First-principles data

Within r2SCAN+rVV10, an anatase cell of 16 TiO2 units in which lanthanum replaces 1 of the titanium atoms and fluorine replaces 1 of the oxygen atoms (lowest-energy configuration found, zero stress, space group Pm) (remark: not checked against measurements) is found to have a mean bond length of Ti of 1.937 Å, a shortest bond of Ti of 1.723 Å, an effective coordination number of Ti of 5.7, a largest displacement of Ti from its ideal site of 0.29 Å, a mean bond length of La of 2.342 Å and a shortest bond of La of 2.288 Å. Within r2SCAN+rVV10, anatase TiO2 with 1 Zn for Ti and 1 O vacancy in 8 formula units (lowest arrangement found, stress-free, space group Cm) (remark: not checked against measurements) is found to have a mean bond length of Ti of 1.915 Å, a shortest bond of Ti of 1.766 Å, an effective coordination number of Ti of 5.4, a largest displacement of Ti from its ideal site of 0.33 Å, a mean bond length of Zn of 2.005 Å and a shortest bond of Zn of 1.922 Å. rutile TiO2 with 1 Sr for Ti and 2 Ta for Ti in 8 formula units (lowest arrangement found, stress-free, space group Cm) was studied in r2SCAN+rVV10 (remark: not checked against measurements), where its mean bond length of Ti equals 1.913 Å, its shortest bond of Ti equals 1.761 Å, its effective coordination number of Ti equals 4.9, its largest displacement of Ti from its ideal site equals 0.42 Å, its mean bond length of Ta equals 1.964 Å and its shortest bond of Ta equals 1.860 Å. Within r2SCAN+rVV10, anatase-type TiO2 with Ti-site co-doping by 1 Al and 1 Ta per 8 formula units (lowest-energy arrangement identified, zero stress, space group P-42m) (remark: not checked against measurements) is found to have a mean bond length of Ti of 1.945 Å, an effective coordination number of Ti of 5.9, a mean bond length of Al of 1.906 Å, an effective coordination number of Al of 6, a mean bond length of Ta of 1.972 Å and an effective coordination number of Ta of 6. Within r2SCAN+rVV10, anatase-type TiO2 with Ti-site co-doping by 1 La and 1 P per 8 formula units (stress-free P1 structure, lowest-energy arrangement identified) (remark: not checked against measurements; the anatase cell is probably only metastable; the anatase cell is partly reconstructed) is found to have a mean bond length of Ti of 1.905 Å, a shortest bond of Ti of 1.740 Å, an effective coordination number of Ti of 5, a largest displacement of Ti from its ideal site of 0.62 Å, a mean bond length of La of 2.429 Å and a shortest bond of La of 2.286 Å. Within r2SCAN+rVV10, anatase TiO2 with 1 Ti replaced by Zr in a supercell of 16 formula units (P-4m2 structure at its equilibrium lattice parameters) (remark: not checked against measurements) is found to have a mean bond length of Ti of 1.948 Å, a shortest bond of Ti of 1.885 Å, an effective coordination number of Ti of 5.9, a largest displacement of Ti from its ideal site of 0.08 Å, a mean bond length of Zr of 2.052 Å and a shortest bond of Zr of 2.026 Å. anatase TiO2 with 1 La for Ti and 1 F for O in 8 formula units (lowest arrangement found, stress-free, space group Cm) was studied in r2SCAN+rVV10 (remark: not checked against measurements), where its mean bond length of Ti equals 1.938 Å, its effective coordination number of Ti equals 5.8, its mean bond length of La equals 2.350 Å and its effective coordination number of La equals 5.7. anatase-type TiO2 with Ti-site co-doping by 2 Y and 1 W per 8 formula units (stress-free P1 structure, lowest-energy arrangement identified) was studied in r2SCAN+rVV10 (remark: not checked against measurements; the anatase cell is partly reconstructed), where its mean bond length of Ti equals 1.925 Å, its shortest bond of Ti equals 1.839 Å, its effective coordination number of Ti equals 5.5, its largest displacement of Ti from its ideal site equals 0.78 Å, its mean bond length of Y equals 2.297 Å and its shortest bond of Y equals 2.180 Å.